Simulation summary

zirconium silicate (space group No. 141), B_Zr, each chemical potential set to the energy per atom of the pure element by rev-vdW-DF2 with HSE06 band edges (remark: not checked against measurements) => defect formation enthalpy with the Fermi energy at midgap 7.97 eV, energetically most favorable charge state, Fermi level halfway between VBM and CBM -1 e
2H-molybdenum diselenide, Co_i, each chemical potential set to the energy per atom of the pure element by HSE06 (remark: a lower state may be missing; a hybrid suits this metal reservoir poorly; not checked against measurements) => defect formation enthalpy with the Fermi energy at midgap 1.18 eV, energetically most favorable charge state, Fermi level halfway between VBM and CBM 1 e, energy of formation for net charge +1 with the electron chemical potential at the VBM 0.47 eV, energy of formation for net charge 0 with the electron chemical potential at the VBM 1.57 eV, energy of formation for net charge -1 with the electron chemical potential at the VBM 2.88 eV
luzonite Ga0.75Al0.25As, Bi on the Al site, ordered structure, atoms exchanged with the bulk elements by HSE06 (remark: not checked against measurements) => defect formation enthalpy with the Fermi energy at midgap 3.00 eV, energetically most favorable charge state, Fermi level halfway between VBM and CBM 1 e, energy of formation for net charge +2 with the electron chemical potential at the VBM 1.70 eV, energy of formation for net charge +1 with the electron chemical potential at the VBM 2.16 eV, energy of formation for net charge 0 with the electron chemical potential at the VBM 3.12 eV
GaAl3P4 (space group No. 215), Pb_Al, ordered alloy, elemental reference states for all atomic chemical potentials by rev-vdW-DF2 with HSE06 band edges (remark: not checked against measurements) => defect formation enthalpy with the Fermi energy at midgap 2.43 eV, energetically most favorable charge state, Fermi level halfway between VBM and CBM 1 e
alpha-arsenic triselenide, Te_Se, at the 4e position coordinated by 2 As atoms, mean bond length 2.45 Å, using elemental reservoirs by HSE06 (remark: not checked against measurements) => defect formation enthalpy with the Fermi energy at midgap 0.26 eV, energetically most favorable charge state, Fermi level halfway between VBM and CBM 0.00 e, energy of formation for net charge 0 with the electron chemical potential at the VBM 0.26 eV
zinc-blende ZnS (space group F-43m), Mo on Zn's site, with the pure elements as reservoirs by rev-vdW-DF2 with HSE06 band edges (remark: not checked against measurements) => defect formation enthalpy with the Fermi energy at midgap 3.45 eV, energetically most favorable charge state, Fermi level halfway between VBM and CBM 1 e
MgAl2O4 spinel (space group Fd-3m), Ti on Al's site, with the pure elements as reservoirs by rev-vdW-DF2 with HSE06 band edges (remark: not checked against measurements) => defect formation enthalpy with the Fermi energy at midgap 0.44 eV, energetically most favorable charge state, Fermi level halfway between VBM and CBM 1 e
hexagonal cadmium selenide, Ir_Cd, each chemical potential set to the energy per atom of the pure element by HSE06 (remark: a hybrid suits this metal reservoir poorly; not checked against measurements) => defect formation enthalpy with the Fermi energy at midgap 3.15 eV, energetically most favorable charge state, Fermi level halfway between VBM and CBM 0.00 e, energy of formation for net charge +2 with the electron chemical potential at the VBM 2.29 eV, energy of formation for net charge +1 with the electron chemical potential at the VBM 2.48 eV, energy of formation for net charge 0 with the electron chemical potential at the VBM 3.15 eV